DFT results

Formula, Case, Functional, Remark, Distance between the phosphorus solute and its closest copper neighbor [Å], Distance between the phosphorus solute and its closest aluminum neighbor [Å], Site volume of the P solute from Voronoi tessellation [Å^3]
P_Al at the (101)[010] symmetric tilt grain boundary in θ-CuAl2, "energetically preferred site, 0.92 nm² of boundary area per solute atom", r²SCAN, a lower structure of the clean boundary exists, 2.34, 2.43, 15.4